Simulation summary

Calculations on AlNiBN in P4/nmm with DFT (PBE) yield a heat of formation of -0.33 eV/atom.